Computed values

α-cristobalite SiO₂(101) slab with 4.9 single Si–OH groups per square nanometer of surface, reaction O-Sn(iPr)(NMe2)2* + H2O → O-Sn(iPr)(NMe2)(OH)* + HNMe2 (co-reactant's ligand exchange; following O-H* + Sn(iPr)(NMe2)3 → O-Sn(iPr)(NMe2)2* + HNMe2; the grafted Sn is bonded to one O of the surface), lateral cell size 1.63 nm²
functional: r2SCAN+rVV10
slab HOMO energy vs. vacuum after reaction (any gas-phase product removed): -5.79 eV
vacuum-referenced LUMO level of the slab after the step and desorption of any gaseous product: -1.95 eV
shift in the cell's dipole toward the vacuum after the step and purge of any gaseous product, referenced to the pre-step surface: -0.14 e Å